Simulation summary

DFT-r2SCAN predicts that La$_6$CoIr$_2$ intermetallic [#14] has a field gradient Vzz (Co) of 3.88 ×10²¹ V/m², a field gradient's asymmetry (Co) of 0.22, a quadrupole coupling size (Co) of 39.4 MHz and a highest NQR line (Co) of 8.40 MHz.
r2SCAN+U gives CoAlF5 [C2/m] a density of 3.69 g/cm³.
r2SCAN+rVV10 gives LiGa(BO$_3$)(OH)·H$_2$O [#9] an electron mass within layers of 0.58 m_e, an electron density of states mass of 0.56 m_e, an effective density of conduction states at 300 K of 1e+19 per cm³, a distance to the next conduction band of 0.97 eV, a hole mass of 3.8 m_e and a hole mass within layers of 2.5 m_e.
r2SCAN+rVV10 gives C$_{16}$H$_{10}$N$_4$O$_8$Zn$_2$ [#14] a volume of 10.7 Å³/atom.
DFT-r2SCAN predicts that Y$_3$Mg$_2$Ag intermetallic [#123] has a log moment slope with log volume of 3.27 and a hydrostatic bulk modulus of 50.1 GPa.
DFT-r2SCAN gives Cu$_2$In$_3$NiSc$_2$Zr [#38] a states at the Fermi level per eV per atom of its element (Sc 3d) of 0.71, a states at the Fermi level per eV per atom of its element (Zr 4d) of 1.22, a states at the Fermi level per eV per atom of its element (Ni 3d) of 0.31, a states at the Fermi level per eV per atom of its element (Cu 3d) of 0.12, a states at the Fermi level per eV per atom of its element (In 5s) of 0.016 and a states at the Fermi level per eV per atom of its element (In 5p) of 0.24.
r2SCAN+rVV10 predicts that lithium promethium terbium telluride (Li$_2$PmTbTe$_4$) [#10] has an electrons per atom (filled shells, Pm 5d) of 1.9, an electrons per atom (filled shells, Tb 5d) of 1.9, an electrons per atom (filled shells, Te 5s) of 1.7, a band centre from the valence band top (filled shells, Te 5s) of -10.41 eV, an electrons per atom (filled shells, Te 5p) of 4.8 and a band centre from the valence band top (filled shells, Te 5p) of -2.00 eV.
DFT-HSE06 predicts that mercury indium telluride (HgIn$_6$Te$_4$) [#2] has a theoretical band gap with spin-orbit coupling of 0.00 eV.